DFT results

With HSE06+D3(BJ), we obtain for W3ReSe4Te4 in Imm2 a density of states within about 0.4 eV of the Fermi level of 0.158 states/eV per atom. Calculations on Ir$_\text{Si}$ (q = 0) in Ir$_2$LaGeSi in I4mm (25 atoms per supercell, pure elements as reference) with PBEsol yield a formation energy of 2.05 eV. With r2SCAN+rVV10, we obtain for KHO in P2$_1$/c a formation energy of -1.48 eV/atom. Measurements on KHO (monoclinic, P21/m) find a formation enthalpy of -424.7 kJ/mol, or -1.467 eV/atom (298.15 K). Calculations on Cl$_\text{Br}$ in Tl$_5$Te$_2$Br in I4/mcm (sublattice concentration 1/4) with DD-r2SCANH yield a calculated widest gap near the Fermi level of 0.707 eV and a calculated gap between filled and empty levels of 0.707 eV.